First-principles data

* MoW3S2Se6, sheet, +3% biaxial strain in its plane: HSE06@PBE (remark: doubtful) electron affinity (EA) 3.70 eV